According to MACE-MPA-0 (machine-learned potential), rhombohedral Al2 O6 Si1 Sn1 in R3, rhombohedral has a cell volume per atom of 10.2 Å3/atom.
At the PBE level, hexagonal Co1 La5 Sb3 in P6₃/mcm, hexagonal shows a cell volume per atom of 30.1 Å3/atom.